Q: What does GGA-PBE give for a Vac$_{P}^{0}$ center in ZB indium monophosphide (calculated in a cell of 32 atoms) (remark: doubtful)?
A: The net spin magnetisation per cell is 0.324 μ_B and the maximum local spin moment is 0.013 μ_B.

Task: estimate the rev-vdW-DF2 result for a 2D form of 3R-gallium monoselenide (1-layer slab).
Answer: heat of formation -0.5 eV atom⁻¹

Q: What does GGA-PBEsol give for As$_{6}$Ga$_{5}$In in P3m1?
A: The average volume per atom is 24 Å³/atom.

Task: estimate the GGA-PBE result for a (010)-oriented AuLa surface in Cmcm (11.4 Å thick) (remark: doubtful: it includes the strain energy of another functional's geometry).
Answer: E$_{surf}$ 0.9 J/m2